r2SCAN gives Cs3TaNb2O6F6 (Pc) a largest coupling of a shear thickness vibration of 24.5 %, a largest transverse coefficient e31,f of a clamped film of 3.07 C/m² and a largest harvesting figure e31,f²/ε of 29.9 GPa.